Computed values

Within transition-state theory on HSE06-D3(BJ)//r2SCAN+rVV10, RuO4 adsorbed on a full inhibitor layer of butylphosphonic acid (bound by BuPO3H2 + OH* → PC4H10O3* + H2O; 0.7 per nm²) on methylated amorphous SiO2 (a model of SiOCH), with 2.8 Si-CH3 and 1.4 OH per nm² (1.45 nm² cell, gas at 10 Pa) (remark: not checked against measurements; one patch of a glass that a learned potential made; the slab may have a lower form; with estimated vibrations) is found to have a log10 of the equilibrium fractional coverage by the intact molecule, ignoring reactions (250 °C) of -7.7.